## rock salt NbN, lattice fixed to that of ZrN
LDA+SOC results
electronic DOS in a window of about ±0.2 eV centered on the Fermi energy: 0.529 states/eV per atom
average Fermi velocity: 7.673 10⁵ m/s

## D03 Fe3Si
TPSS results
electronic DOS in a window of about ±0.2 eV centered on the Fermi energy: 0.742 states/eV per atom
average Fermi velocity: 2.501 10⁵ m/s
spin polarisation in the vicinity of the Fermi level: -3.81 %
largest on-site spin moment: 2.478 Bohr magnetons
observed: ordered moment = 2.2 μB (DO3, for Fe, Fe [B] site, 8 Fe neighbours)

## Zr2S3Se [P3m1]
LDA+SOC results
remark: doubtful
electronic DOS in a window of about ±0.2 eV centered on the Fermi energy: 0.237 states/eV per atom

## Pd3IrPt2Ge3 [Pm], -1.5% biaxial strain in the (010) plane
DFT-r2SCAN results
electronic DOS in a window of about ±0.2 eV centered on the Fermi energy: 0.271 states/eV per atom
average of the two in-plane principal stresses (tension taken as positive): -3.317 GPa